Computed values

* tetragonal SrMoO₄ (114): r2SCAN surface formation energy 0.6 J m-2
* Bi₇MoO₈(NO₃)₈ (Cm): r²SCAN+rVV10 ΔE_f -0.8 eV atom⁻¹
* ZnBe2S3 (Cmc21): r²SCAN+rVV10 bulk modulus B_0 92 GPa
* MgZn2TeSe2 (I-4m2): r²SCAN+rVV10 volume per atom 26 Å^3/atom
* LiBiSeI₂ (P3m1): r²SCAN+D4 volume per atom 34 Å^3/atom
* Al₂H₄BC₂P₂O₈(PO₄) (P1̄): HSE06 calculated minimum direct band gap 5.54 eV, crystallographic density D_x 2.17 g/cc, decomposition energy (negative if stable) 36 meV atom⁻¹
* TiV₅C₃ (C2/m): r²SCAN+rVV10 (remark: 36% if the elements aren't told apart) relative area of the most exposed facet family in the Wulff construction 18 %
* beta-GeS2 (P21/c), P on S's site: the study of a defect (r²SCAN+rVV10, against HSE06's band edges, with one trapped carrier's self-interaction removed) defect formation energy E_f (E_F at midgap, most favorable chemical potentials) 1.15 eV
* YNiIn₂ (135) (Cmcm): r2SCAN r2SCAN molecular adsorption energy of CH₄ -0.29 eV
* Cs₄Li₄Cu₂Ga₂Se₅S₃ (P2): DD-RSH-CAM with spin-orbit coupling calculated E_g^dir − E_g (DD-RSH-CAM) 0.00 eV
* Zn15Co16SiO48 (P1): HSE06 volume per atom 10 Å^3/atom
* Sc₂CSe (101̄4) (R3̄m): r2SCAN (remark: on (10−14), N next to Sc, H to C) DFT-r2SCAN energy of side-by-side NH₃ dissociation products -1.06 eV